DFT results

orthorhombic Zr3Ta3Pb4 (space group Amm2) was studied in DFT-PBE, where its lattice parameter a equals 3.682 Å, its unit-cell parameter b equals 10.96 Å, its lattice parameter c equals 11.11 Å, its mass density equals 12.20 g cm⁻³ and its average nearest-neighbor distance ⟨d_NN⟩ equals 2.910 Å.

orthorhombic Pb2ZrHfO6 (space group Pmm2) was studied in DFT-PBEsol, where its lattice parameter a equals 4.107 Å, its unit-cell parameter b equals 8.219 Å, its lattice parameter c equals 4.210 Å, its mass density equals 9.114 g cm⁻³, its average nearest-neighbor distance ⟨d_NN⟩ equals 2.131 Å and its shortest Pb–X distance (X any atom) equals 2.559 Å.

Within DFT (LDA), monoclinic Cr2AlBi (space group P2_1) is found to have a lattice parameter a of 4.921 Å, a unit-cell parameter b of 5.055 Å, a lattice parameter c of 4.950 Å, a mass density of 9.169 g cm⁻³, an average nearest-neighbor distance ⟨d_NN⟩ of 2.525 Å and a lattice angle β of the conventional cell of 90.80 °.

quadruple perovskite SrCu3Ru4O12 was studied in DFT-PBE, where its lattice parameter a equals 7.498 Å, its mass density equals 6.890 g cm⁻³ and its average nearest-neighbor distance ⟨d_NN⟩ equals 1.990 Å.

monoclinic Ti8Al4CN3 (space group P2/m) (biaxial ε_∥ = +2%, (001) plane) was studied in DFT-PBE, where its lattice parameter a equals 5.326 Å, its unit-cell parameter b equals 3.076 Å, its lattice parameter c equals 13.49 Å, its mass density equals 4.093 g cm⁻³, its average nearest-neighbor distance ⟨d_NN⟩ equals 2.291 Å and its shortest bond length from N to its first coordination sphere equals 2.104 Å.

monoclinic TiNbAl6 (space group C2/m) (biaxial ε_∥ = -2%, (100) plane) was studied in DFT (LDA), where its lattice parameter a equals 9.362 Å, its unit-cell parameter b equals 3.710 Å, its lattice parameter c equals 7.427 Å, its mass density equals 4.246 g cm⁻³, its average nearest-neighbor distance ⟨d_NN⟩ equals 2.618 Å and its shortest bond length from Ti to its first coordination sphere equals 2.605 Å.

Within DFT-PBEsol, Ti3CrN (space group Pm-3m) (at 1.5 GPa) is found to have a lattice parameter a of 4.039 Å, a mass density of 5.284 g cm⁻³, an average nearest-neighbor distance ⟨d_NN⟩ of 2.187 Å and a mean Cr-site bond distance (CN = 12) of 2.856 Å.

orthorhombic La2Ni2GaAs (space group Imm2) (biaxial ε_∥ = +1.5%, (001) plane) was studied in DFT-PBEsol, where its lattice parameter a equals 4.149 Å, its unit-cell parameter b equals 4.184 Å, its lattice parameter c equals 14.25 Å, its mass density equals 7.247 g cm⁻³, its average nearest-neighbor distance ⟨d_NN⟩ equals 2.623 Å and its shortest bond length from Ga to its first coordination sphere equals 2.402 Å.